Calculated properties

A Zn atom (bonded to 4 O; 3.63 Å from the defect) at interstitial H (charge -1; as H on metal; nearest metals Zn at 1.7 Å, In at 2.0 Å, Zn at 2.4 Å, Ga at 3.2 Å and In at 3.2 Å) in amorphous mixed oxide of indium, gallium and zinc in the atomic proportions 4:2:3 was studied in LAK on r2SCAN geometries (remark: such values missed their lab check; a learned potential made the glass; usually not the lowest form at this charge), where its ⁶⁷Zn quadrupolar coupling constant C_Q equals 21.6 MHz. Within DD-PBE0 on HSE06 geometries, the Vac_O–Ti_Hf center in baddeleyite-type HfO2 (charge -1, spin 1/2, on the O site with 3 Hf at a mean 2.08 Å, about C1 symmetry, nucleus: Ti with 6 O at 2.04 to 2.41 Å, part of the defect and with the most spin) (remark: not checked against measurements) is found to have a quadrupole coupling constant eQV_zz/h for titanium-47 of -28.8 MHz. the gas-phase dissociative electron attachment e⁻ + Ta(NtBu)(NEt2)2 → Ta(NEt2)2⁻ + NtBu was studied in ωB97M-V//ωB97X-D3(BJ) (remark: not checked against measurements; a ground state's spin is unsure), where its thermodynamic threshold energy at 0 K equals 5.77 eV. The reaction In-O + H2O → In-OH + H-O of one molecule with one In-O bond in a-InGaZnO4 (one typical reaction site, bond length 2.19 Å, first shell of the attacked In: 6 O, of the leaving O: 4 In at 108°, 112° and 139° to the bond) was studied in r2SCAN on r2SCAN+rVV10 geometries (remark: the same calculation in r2SCAN+rVV10 missed its lab check on reaction energies; a learned potential made the glass; other bonds change too; the search is unsure in glasses with a metal; the attacked bond doesn't fully break), where its reaction energy ΔE referenced to the isolated molecule and the bare glass, negative if favorable equals 0.80 eV. Within ωB97X-D3(BJ), gaseous MoO2(NH2)⁻ (singlet, anion of: amidodioxomolybdenum) is found to have a Mo partial atomic charge (Hirshfeld) of 0.31 e, a Hirshfeld charge on each O atom of -0.53 e and a Hirshfeld group charge q(NH2) of the amido ligand of -0.25 e. wurtzite AlN with In on 25% of the cation sites (stress-free, one quasi-random Al36In12N48 cell, single domain) was studied in DFT (r2SCAN) (remark: not checked against measurements), where its C11 equals 345 GPa, its C12 equals 130 GPa, its C13 equals 103 GPa, its C33 equals 344 GPa and its C44 equals 97 GPa. the reaction Ru(Me-amd)2* + H* → Ru(Me-amd)* + HMe-amd* on Ru(10-15) (HMe-amd: N,N'-dimethylacetamidine, Me-amd: N,N'-dimethylacetamidinate) was studied in rev-vdW-DF2 (remark: the barrier may be far too high, as the path may not begin at the reactant's lowest pose), where its breaking Ru-N bond distance at the TS equals 2.36 Å, its N–H distance in the transition state, forming bond equals 1.34 Å, its abs(ν_imag) at the TS, rigid slab equals 1075 cm^-1, its total net Bader charge of the adsorbed species in the TS geometry equals -0.40 e and its zero-point energy correction to the forward activation energy equals -0.04 eV. Within r2SCAN+rVV10, the reaction Al* + CH3SH(g) → Al(SCH3)* + H* (on O) at a top Al atom (originally bonded to 3 O) on α-Al2O3 (0001), clean surface (1.37 nm^2 surface supercell) (remark: not checked against measurements) is found to have a reaction energy ΔE for taking up the ligand of -1.55 eV. the gas-phase reaction V(NtBu)(OiPr)3 → V(NtBu)(OH)(OiPr)2 + propene was studied in r2SCAN-D4//PBE0-D3(BJ) (remark: not checked against measurements), where its reaction enthalpy at 298 K equals 79.4 kJ/mol. Within HSE06//r2SCAN+rVV10, the removal of one surface atom as SiCl2(g) on Si(111):Cl with one Cl on every top-layer Si atom, plus 5.2 adsorbed Cl per nm² (1.15 nm^2 surface supercell) (remark: not checked against measurements; a rebuilt layer, which a real surface needn't reach; an upper bound) is found to have a minimum removal energy over the sites sampled, any ligands coming from the surface of 2.58 eV. Within ωB97M-V/SMD//B3LYP-D4, the Si-O scission intermediate (SiO2 model cluster: Si(OSiH3)2(OH)-OSiH3, etchant: H3PO4, solvent: water) (3 further explicit waters, etchant at 1 mol/L, associative path; at this point: adduct) is found to have a Si–O(leaving group) Wiberg bond index of 0.33, an IAO-derived charge of the silicon center of 1.88 e and an IAO charge q(O) of the leaving atom of -0.84 e. Within hybrid DFT (HSE06), O on B's site beside Cl on N's site in free-standing monolayer h-BN (remark: the same atoms are lower as another defect; such sites, shapes and spins missed their lab check) is found to have an O–B bond length to the nearest neighbor (q = 0) of 1.46 Å, a Bader charge of the O atom in charge state 0 of -0.96 e, a Cl–B bond length to the nearest neighbor (q = 0) of 1.78 Å, a Bader charge of the Cl atom in charge state 0 of -0.73 e, a net spin magnetic moment (q = -1) of 0.0 μ_B and an O–B bond length to the nearest neighbor (q = -1) of 1.42 Å. The reaction O-H* + GeCl4 → O-GeCl3* + HCl on OH-terminated amorphous SiO2 (4.1 OH nm⁻²) (simulation cell cross-section 1.45 nm²) was studied in optB88-vdW//r2SCAN+rVV10 (remark: not checked against measurements; one patch of a glass that a learned potential made; the slab has a lower form), where its ΔE_rxn (separated reactants → adsorbed products) equals -0.28 eV, its E(separated products) − E(separated reactants) equals 0.10 eV and its desorption energy of the gaseous by-product equals 0.38 eV. Reacted SiHCl3 (split into Cl2HSi (on Cu) and Cl (on Cu)) on bare Cu(111) (coverage 1.14 per nm²) was studied in r2SCAN on r2SCAN+rVV10 geometries (remark: other products may be lower), where its adsorbate-modified work function equals 5.18 eV. a free-standing (011) film of 8 cation layers cut from polar orthorhombic (Pca21) ZrO2 (polar axis c, with 2 H2O taken up on each face and 1 × (H⁺ taken off on the positive face and H⁺ added on the negative face) per 38 Å² cell) was studied in r2SCAN+rVV10 (remark: not checked against measurements), where its bulk-referenced out-of-plane strain between cation planes 1 and 2 (labeled from the face with positive bound polarization charge) equals -6.0 %, its bulk-referenced out-of-plane strain between cation planes 2 and 3 (labeled from the face with positive bound polarization charge) equals 3.2 %, its bulk-referenced out-of-plane strain between cation planes 3 and 4 (labeled from the face with positive bound polarization charge) equals -0.8 %, its bulk-referenced out-of-plane strain between cation planes 4 and 5 (labeled from the face with positive bound polarization charge) equals 0.4 %, its bulk-referenced out-of-plane strain between cation planes 5 and 6 (labeled from the face with positive bound polarization charge) equals -0.4 % and its bulk-referenced out-of-plane strain between cation planes 6 and 7 (labeled from the face with positive bound polarization charge) equals 1.1 %. the gas-phase reaction Al(NMe2)3 → AlH(NMe2)2 + MeN=CH2 was studied in r2SCAN-D4//PBE0-D3(BJ) (remark: not checked against measurements), where its reaction enthalpy at 298 K equals 172.1 kJ/mol.